{"compound": "cubic VC", "space_group": "No. 225", "system": "H trapped at a vacancy of V, H adjacent to 5 V, with C of the host shifted off the regular lattice sites", "method": "r²SCAN", "remark": "run without spin, though r2SCAN would give the crystal moments", "ħω_min of the three H normal modes (frozen host) [meV]": 85, "H vibrational energy ħω (middle of three modes, frozen host lattice) [meV]": 87, "highest vibrational mode energy ħω of H (host atoms fixed) [meV]": 131}